[DFT-PBEsol] RuCuAl2 (P4/mmm): density of states within about 0.2 eV of the Fermi energy = 0.298 states/eV per atom, ⟨vF⟩ = 6.605 10⁵ m/s, Voigt–Reuss–Hill shear modulus = 91.22 GPa, Young's modulus (Voigt–Reuss–Hill average) = 232.4 GPa, stiffness matrix element C11 = 267.3 GPa, stiffness matrix element C12 = 127.4 GPa
[DFT-PBE] B2 TiRu (Pm-3m), +3% biaxial strain in the (110) plane, other dimensions held: density of states within about 0.2 eV of the Fermi energy = 0.264 states/eV per atom, ⟨vF⟩ = 6.572 10⁵ m/s, strain-induced change in total energy = 37.25 meV per atom, direction-averaged in-plane stress σip (positive for tension) = 12.63 GPa